Simulation summary

Task: estimate the a collision-limit estimate on CCSD(T)//PBE0-D3(BJ) result for the gas-phase reaction Ge(CF3)Cl3 → GeCl3 + CF3 (remark: not checked against measurements).
Answer: log10(k∞,max/s⁻¹) at 200 °C -12.5, log10(k∞,max/s⁻¹) at 300 °C -6.9 and log10(k∞,max/s⁻¹) at 400 °C -3.0

Q: What does a collision-limit estimate on r²SCAN-D4//PBE0-D3(BJ) give for the gas-phase reaction [InMe2(SH)]2 → 2 InMe2(SH) (remark: not checked against measurements)?
A: The log10(k∞,max/s⁻¹) at 200 °C is 4.7, the log10(k∞,max/s⁻¹) at 300 °C is 7.5 and the log10(k∞,max/s⁻¹) at 400 °C is 9.4.

Q: What does a collision-limit estimate on r²SCAN-D4//PBE0-D3(BJ) give for the gas-phase reaction Ru(thd)3 → Ru(thd)2 + thd (thd: 2,2,6,6-tetramethyl-3,5-heptanedionato) (remark: not checked against measurements)?
A: The log10(k∞,max/s⁻¹) at 200 °C is -15.5, the log10(k∞,max/s⁻¹) at 300 °C is -8.8 and the log10(k∞,max/s⁻¹) at 400 °C is -4.2.

Q: What does a collision-limit estimate on CCSD(T)//PBE0-D3(BJ) give for the gas-phase reaction AuMe3(NH3) → AuMe3 + NH3 (remark: not checked against measurements)?
A: The log10(k∞,max/s⁻¹) at 200 °C is 5.6, the log10(k∞,max/s⁻¹) at 300 °C is 7.7 and the log10(k∞,max/s⁻¹) at 400 °C is 9.1.